Computed values

## (100)-oriented Cd4 Hg1 S5 surface (Imm2, no. 44), d_slab = 8.3 Å
MS2 results
ionization potential: 6.0 eV

## Al1 Li1 S2 (I-42d, no. 122)
AM05 results
hole mass (harmonic mean over directions): 0.727 m_e

## In2 Te1, slab model of the (110) surface, around 12 Å in thickness
HSE06 results
remark: doubtful: this k-mesh is coarse for a metal
work function: 4.5 eV

## Pt1 Zn3 (C2/m, no. 12), neutral antisite Pt on the Zn sublattice (Pt_Zn) (site 3 of 3), calculated in a cell of 32 atoms
r2SCAN results
density of states within about 0.4 eV of the Fermi level: 0.299 states/eV per atom